wurtzite GaN [P63mc], Mn on Ga's site next to interstitial N, charge 0, spin 5/2, about C1 symmetry, nucleus: Ga with 4 N at 1.93 to 1.96 Å, 3.1 Å from the atom with the most spin / DD-PBE0 on HSE06 geometries (remark: a state with opposed spins is lower; not HSE06's ground state) / e²qQ/h for ⁶⁹Ga: 6.38 MHz / ∫(ρ↑ − ρ↓) dV over the atom's Voronoi cell: 0.007 electrons